Q: What does LDA give for Co5As (space group Cmmm)?
A: The net moment is 0.90 μB/atom.

Q: What does HISS give for CaFeOS (space group #4) (-1.2% biaxial strain in the (100) plane)?
A: The net moment is 0.00 μB/atom.

Task: estimate the LDA result for Ba2RuZnO6 (space group Fm-3m) (+2% uniaxial strain along [111], other dimensions held) (remark: not the ground state).
Answer: net moment 0.19 μB/atom

Task: estimate the PBEsol result for Fe4Al3 (space group #139).
Answer: net moment 1.07 μB/atom

Task: estimate the LDA result for Sr2MnO4 (space group #139) (remark: not the ground state).
Answer: net moment 0.43 μB/atom

Q: What does LAK give for TaNi2Al (space group Fm-3m) (on the lattice of HfNi2Al)?
A: The net moment is 0.00 μB/atom.

Q: What does TM give for TaNiCo2Cu2 (space group #44)?
A: The net moment is 0.28 μB/atom.

Task: estimate the HSE06 result for YCuMnGe2 (space group #119) (+0.75% uniaxial strain along [110]).
Answer: net moment 0.80 μB/atom